Simulation summary

r2SCAN meta-GGA run on Ni2Si (Pnma), migration of the F interstitial (remark: not checked against measurements) finished: activation energy for migration along [010] neglecting zero-point energy = 0.35 eV, ZPE-corrected diffusion barrier along [010] = 0.35 eV